First-principles data

r2SCAN molecular dynamics run on initially bare Cu(110), then modified (added Cl: 8.4 per nm²), recoil ejection of CuCl from the surface, kick along the outward normal to the group CuCl as a whole with ligands that it shared with its neighbours, which has 7 Cu-Cu, 1 Cu-Cl and 2 Cl-Cu bonds to the surface and whose Cu lies 1.82 Å below the highest atom, 0.72 nm² cell at 0 K (remark: not checked against measurements) finished: estimated kinetic energy of outward center-of-mass motion of escaped CuCl for a recoil of 5.587 eV = 0.63 eV, estimated kinetic energy of outward center-of-mass motion of escaped CuCl for a recoil of 5.894 eV = 1.26 eV